Calculated properties

compound & space group & functional & result \\
\hline
ZnIn3N4 & P-43m & r2SCAN+rVV10 & enthalpy of formation 0.05 eV atom⁻¹ \\
ordered MoTe$_{1.25}$Se$_{0.75}$ & No. 6 & r2SCAN+rVV10 & enthalpy of formation -0.45 eV atom⁻¹ \\
ScSe$_{2}$ & No. 12 & r2SCAN meta-GGA & net magnetic moment μ 0.00 μB/atom \\
SrPd$_{4}$Cu$_{5}$Zn$_{4}$ & No. 140 & r2SCAN meta-GGA & electrical resistivity of a square nanowire 8 nm wide at 300 K (r2SCAN) 19.2 μΩ-cm \\